Simulation summary

Q: What does MEAM (force field) give for iron palladium in No. 156?
A: The lowest optical phonon at the zone centre (negative if imaginary) is 61.64 cm⁻¹.